compound; space group; system; functional; remark; result
Cu₂InAlS₂Se₂ (100) surface; C2, #5; 8.3 Å thick; hybrid DFT (HSE06); -; "average nearest-neighbor distance 2.344 Å; slab thickness d between the centres of the outermost atoms 8.322 Å; minimum interatomic distance 2.213 Å"
TiS (110) surface; I4₁md, #109; 11.3 Å thick; DFT (r2SCAN); -; "average nearest-neighbor distance 2.423 Å; slab thickness d between the centres of the outermost atoms 10.57 Å; minimum interatomic distance 2.308 Å"
YPd₇Si₂ (100) surface; I4/mmm, #139; 8.0 Å thick; DFT (r2SCAN); -; "average nearest-neighbor distance 2.494 Å; slab thickness d between the centres of the outermost atoms 6.246 Å; minimum interatomic distance 2.402 Å"
Y₂HfGa₂ (100) surface; P4/mbm, #127; 7.3 Å thick; DFT (r2SCAN); -; "average nearest-neighbor distance 2.761 Å; slab thickness d between the centres of the outermost atoms 5.896 Å; minimum interatomic distance 2.575 Å"
chalcopyrite InGaSb₂ (110) surface; -; 8.9 Å thick; hybrid DFT (HSE06); -; "average nearest-neighbor distance 2.696 Å; slab thickness d between the centres of the outermost atoms 7.514 Å; minimum interatomic distance 2.635 Å"
BaAl₂Sn₂ (100) surface; I4/mmm, #139; 9.3 Å thick; DFT (PBEsol); -; "average nearest-neighbor distance 2.923 Å; slab thickness d between the centres of the outermost atoms 7.581 Å; minimum interatomic distance 2.726 Å"
CaTaN₂ (101̄0) surface; R3̄m, #166; 9.1 Å thick; DFT (r2SCAN); -; "average nearest-neighbor distance 2.090 Å; slab thickness d between the centres of the outermost atoms 8.512 Å; minimum interatomic distance 1.810 Å"
Co₄Pd (112̄0) surface; R3̄m, #166; 8.9 Å thick; DFT (r2SCAN); -; "average nearest-neighbor distance 2.392 Å; slab thickness d between the centres of the outermost atoms 8.269 Å; minimum interatomic distance 2.298 Å"
SrCuO₂; -; thin film exposing the (100) face, approx. thickness 9 Å, Zn instead of the outermost Cu; DFT (PBEsol); -; "average nearest-neighbor distance 2.019 Å; distance between the outermost atomic planes 7.785 Å; substituent–host nearest-neighbor distance in the film 1.954 Å"
BaNb₂O₆ (100) surface; Pbam, #55; 12.1 Å thick; hybrid DFT (HSE06); -; "average nearest-neighbor distance 1.970 Å; slab thickness d between the centres of the outermost atoms 11.33 Å; minimum interatomic distance 1.784 Å"
LaPtInGa2; P4/nmm; (100) surface, 6.6 Å film; DFT (r2SCAN); -; "average nearest-neighbor distance 2.706 Å; slab thickness d between the centres of the outermost atoms 5.223 Å; minimum interatomic distance 2.475 Å"
Sc₃Pt₂Al (100) surface; Immm, #71; 3.5 Å thick; DFT (r2SCAN); -; "average nearest-neighbor distance 2.605 Å; slab thickness d between the centres of the outermost atoms 3.726 Å; minimum interatomic distance 2.513 Å"
Hf₂CoSn (010) surface; P2₁/m, #11; 3.6 Å thick; DFT (r2SCAN); -; "average nearest-neighbor distance 2.447 Å; slab thickness d between the centres of the outermost atoms 2.335 Å; minimum interatomic distance 2.303 Å"
Pt₂Ga₂Al (0001) surface; P3̄m1, #164; 10.3 Å thick; DFT (r2SCAN); -; "average nearest-neighbor distance 2.543 Å; slab thickness d between the centres of the outermost atoms 8.675 Å; minimum interatomic distance 2.503 Å"
Pd₂Au₆Al (100) surface; C2/m, #12; 21.1 Å thick; DFT (r2SCAN); -; "average nearest-neighbor distance 2.682 Å; slab thickness d between the centres of the outermost atoms 19.86 Å; minimum interatomic distance 2.505 Å"
RhNi3Si2; Pmc21; (010) surface, 6.9 Å film; DFT (r2SCAN); -; "average nearest-neighbor distance 2.267 Å; slab thickness d between the centres of the outermost atoms 5.502 Å; minimum interatomic distance 2.210 Å"
AlB2-type VB2; P6/mmm; (10-11) surface, 15.6 Å film; DFT (r2SCAN); -; "average nearest-neighbor distance 1.889 Å; slab thickness d between the centres of the outermost atoms 14.31 Å; minimum interatomic distance 1.663 Å"
Mn₃Sn (101̄0) surface; P6₃/mmc, #194; 4.6 Å thick; DFT (PBEsol); doubtful; "average nearest-neighbor distance 2.392 Å; slab thickness d between the centres of the outermost atoms 3.576 Å; minimum interatomic distance 2.304 Å"
Ti₂Ga₅ (100) surface; P4/mbm, #127; 4.5 Å thick; DFT (r2SCAN); -; "average nearest-neighbor distance 2.576 Å; slab thickness d between the centres of the outermost atoms 3.835 Å; minimum interatomic distance 2.500 Å"
BaAl₂S₄; -; thin film exposing the (100) face, around 8 Å in thickness, indices relative to the ordered structure's axes, outermost S exchanged for O; DFT (PBEsol); -; "average nearest-neighbor distance 2.122 Å; distance between the outermost atomic planes 5.503 Å; substituent–host nearest-neighbor distance in the film 1.784 Å"
Hf2WSi2; P4/mbm; (100) surface, 16.5 Å film; DFT (r2SCAN); -; "average nearest-neighbor distance 2.550 Å; slab thickness d between the centres of the outermost atoms 15.33 Å; minimum interatomic distance 2.404 Å"
Hg₃ZnSe₄ (100) surface; I4̄2m, #121; 9.0 Å thick; DFT (r2SCAN); -; "average nearest-neighbor distance 2.468 Å; slab thickness d between the centres of the outermost atoms 9.512 Å; minimum interatomic distance 2.372 Å"
Ti₂Mo₃Si₃ (100) surface; Ibam, #72; 9.6 Å thick; DFT (r2SCAN); -; "average nearest-neighbor distance 2.507 Å; slab thickness d between the centres of the outermost atoms 8.879 Å; minimum interatomic distance 2.467 Å"
YZrAs (100) surface; P4/nmm, #129; 8.1 Å thick; DFT (r2SCAN); -; "average nearest-neighbor distance 2.882 Å; slab thickness d between the centres of the outermost atoms 6.387 Å; minimum interatomic distance 2.834 Å"